Calculated properties

Lu2FeGa3 in P63/mmc | DFT (PBE) | maximum atom-resolved spin moment 1.900 μ_B